Simulation summary

We ran transition-state theory on HSE06-D3(BJ)//r2SCAN+rVV10 on the reaction OH* + aniline → NHPh* + H2O on SiO$_{2}$(101) (α-cristobalite, 4.9 single SiOH/nm²) (lateral cell area 1.63 nm², under 10 Pa of gas) (remark: r2SCAN+rVV10 missed its lab check on sticking probabilities) and found that its Arrhenius E$_{a}$ of the reaction from the adsorbed state at 250 °C is 1.64 eV, its decadic logarithm of the rate coefficient in s⁻¹ for reaction out of the adsorbed state at 250 °C is -4.0, its log10(k_−1/s⁻¹) for the reverse step at 250 °C is 3.9 and its log10 of the reactive sticking probability at 250 °C is -13.7.